{"compound": "chlorine-passivated (2×1) reconstruction of the silicon (001) surface, outside the reaction site", "system": "reaction SiH2Cl2(g) → SiH2Cl* + Cl* (dissociative adsorption) at the two atoms of one dimer (bare Si and bare Si), surface cell area 2.36 nm²", "method": "HSE06-D3(BJ)//r2SCAN+rVV10", "remark": "r2SCAN+rVV10 missed its lab check on barriers", "activation barrier relative to the adsorbed state [eV]": 0.14, "E_TS relative to separated reactants [eV]": -0.69, "backward reaction barrier [eV]": 1.76, "energetic span δE, max(E_j − E_i) with state j after state i [eV]": 0.14}
{"compound": "amorphous SiO2 with an OH coverage of 4.1 nm⁻²", "system": "etch step (*O)SiF3 + HCl(g) → *OH + SiClF3(g) (HCl breaking the last Si-O back bond; once the site has reacted with 2 HF), four-coordinate silicon site, initial bond distances 1.56, 1.57 and 1.57 Å to fluorine and 1.60 Å to oxygen, 1.45 nm² cell", "method": "rev-vdW-DF2//r2SCAN+rVV10", "remark": "r2SCAN+rVV10 missed its lab check on barriers; one patch of a glass that a learned potential made; one site of one small amorphous model; the surface is metastable, as it has a lower form", "activation barrier relative to the adsorbed state [eV]": 1.28, "transition state energy with respect to the separated reactants [eV]": 0.91, "backward barrier from the adsorbed product state [eV]": 0.82}